Computed values

Compound & Space group & Case & Method & Remark & Result \\
\hline
ferroelectric lithium niobate & - & rhodium at the lithium position (Rh$_{\mathrm{Li}}$), 1/14 substitution & DFT-r2SCAN & - & net spin magnetisation per cell 2 μB; highest spin magnetic moment among all atomic sites 1.538 μB \\
Mg2CdZn5O8 & P3m1 & neutral Zn vacancy (site 2 of 5), 64-atom cell & r2SCAN+D3(BJ)-ATM & doubtful: the moment doesn't fit the electron count, so bands are partly filled on this k-mesh & net spin magnetisation per cell 1.851 μB; highest spin magnetic moment among all atomic sites 0.426 μB \\
spinel cadmium indate & Fd$\bar{3}$m & magnesium at the indium position (Mg$_{\mathrm{In}}$), 6.25% Mg doping & DFT-r2SCAN & - & net spin magnetisation per cell 1 μB; highest spin magnetic moment among all atomic sites 0.076 μB \\
CaMgTi2O6 & R3 & neutral Ca vacancy, 40-atom cell & DFT-r2SCAN & - & net spin magnetisation per cell 2 μB; highest spin magnetic moment among all atomic sites 0.446 μB \\
wolframite-type indium vanadate & - & titanium at the indium position (Ti$_{\mathrm{In}}$), 1/4 substitution & DFT-r2SCAN & - & net spin magnetisation per cell 1 μB; highest spin magnetic moment among all atomic sites 0.686 μB \\
R-phase bismuth ferrite & - & molybdenum at the iron position (Mo$_{\mathrm{Fe}}$), 1/6 substitution & DFT-r2SCAN & - & net spin magnetisation per cell 2 μB; highest spin magnetic moment among all atomic sites 3.898 μB \\
Mg3BN3 & P63/mmc & Fe substituting for B, 1 in 8 & DFT-PBEsol & doubtful & net spin magnetisation per cell 0.415 μB; highest spin magnetic moment among all atomic sites 0.780 μB \\
Y$_2$CN$_2$O$_2$ & P$\bar{3}$m1 & selenium at the nitrogen position (Se$_{\mathrm{N}}$), 1/18 substitution & DFT-r2SCAN & - & net spin magnetisation per cell 1 μB; highest spin magnetic moment among all atomic sites 0.189 μB \\
TaNO & I4$_1$md & neutral tantalum vacancy (V$_{\mathrm{Ta}}$), supercell of 30 atoms & DFT-PBEsol & - & net spin magnetisation per cell 3 μB; highest spin magnetic moment among all atomic sites 1.205 μB \\
BeCdO$_2$ & I$\bar{4}$2d & nitrogen at the oxygen position (N$_{\mathrm{O}}$), 12.5% N doping & PBEsol+SOC & - & net spin magnetisation per cell 0.999 μB; highest spin magnetic moment among all atomic sites 0.455 μB; max. abs. orbital moment on a single atom 0.008 μB \\
ordered AlP$_{0.75}$As$_{0.25}$ & Amm2 & neutral phosphorus vacancy (V$_{\mathrm{P}}$) (site 3 of 4), supercell of 32 atoms & v2-sregTM & doubtful: the k-mesh, or the interpolation on it, may be too coarse & net spin magnetisation per cell 1.04 μB; highest spin magnetic moment among all atomic sites 0.067 μB \\
m-lanthanum niobate & - & potassium at the lanthanum position (K$_{\mathrm{La}}$), 1/4 substitution & r2SCAN+D3(BJ) & - & net spin magnetisation per cell 2 μB; highest spin magnetic moment among all atomic sites 0.505 μB \\
strontium indate & Fd$\bar{3}$m & nitrogen at the oxygen position (N$_{\mathrm{O}}$), 1/16 substitution & r2SCAN+D3(BJ)-ATM & - & net spin magnetisation per cell 1 μB; highest spin magnetic moment among all atomic sites 0.746 μB \\
Cs2TlRhCl6 & Fm-3m & Se substituting for Cl, 1 in 24 & r2SCAN+D3(BJ) & - & net spin magnetisation per cell 1 μB; highest spin magnetic moment among all atomic sites 0.404 μB \\
chalcopyrite AgAlS2 & I-42d & Rh substituting for Al, 1 in 8 & DFT-r2SCAN & - & net spin magnetisation per cell 2 μB; highest spin magnetic moment among all atomic sites 1.147 μB \\
RaPdO$_3$ & P6$_3$mc & neutral palladium vacancy (V$_{\mathrm{Pd}}$), supercell of 30 atoms & TASK & - & net spin magnetisation per cell 3.994 μB; highest spin magnetic moment among all atomic sites 0.452 μB \\
SrSn2Te3 & Pmc21 & Bi substituting for Sn (6-fold site), 1 in 8 & DFT-PBEsol & doubtful: the moment doesn't fit the electron count, so bands are partly filled on this k-mesh & net spin magnetisation per cell 0.538 μB; highest spin magnetic moment among all atomic sites 0.096 μB \\
Hf3InN2 & P63/mmc & Fe substituting for In, 1 in 6 & HISS & - & net spin magnetisation per cell 2.301 μB; highest spin magnetic moment among all atomic sites 3.292 μB \\
lithium chloride & F$\bar{4}$3m & neutral lithium vacancy (V$_{\mathrm{Li}}$), supercell of 54 atoms & DFT-PBEsol & - & net spin magnetisation per cell 1 μB; highest spin magnetic moment among all atomic sites 0.151 μB \\
ordered In$_{0.5}$Al$_{0.5}$Sb & P$\bar{4}$m2 & neutral indium vacancy (V$_{\mathrm{In}}$), supercell of 32 atoms & DFT-HSE06 & doubtful: the k-mesh, or the interpolation on it, may be too coarse & net spin magnetisation per cell 3 μB; highest spin magnetic moment among all atomic sites 0.318 μB \\
Ni2SiO4 & Fd-3m & C substituting for Ni, 1 in 16 & r2SCAN+rVV10 & - & net spin magnetisation per cell 30 μB; highest spin magnetic moment among all atomic sites 1.688 μB \\
ilmenite-type calcium stannate & - & gallium at the tin position (Ga$_{\mathrm{Sn}}$), 25% Ga doping & revTPSS & - & net spin magnetisation per cell 1 μB; highest spin magnetic moment among all atomic sites 0.151 μB \\
RuAl$_2$ & Fddd & cobalt at the aluminum position (Co$_{\mathrm{Al}}$), 1/16 substitution & DFT-HSE06 & doubtful: the moment doesn't fit the electron count, so bands are partly filled on this k-mesh & net spin magnetisation per cell 2.25 μB; highest spin magnetic moment among all atomic sites 2.314 μB \\
rubidium hydrogen selenate & P1 & neutral hydrogen vacancy (V$_{\mathrm{H}}$) (site 2 of 3), supercell of 42 atoms & DFT-r2SCAN & - & net spin magnetisation per cell 1 μB; highest spin magnetic moment among all atomic sites 0.544 μB \\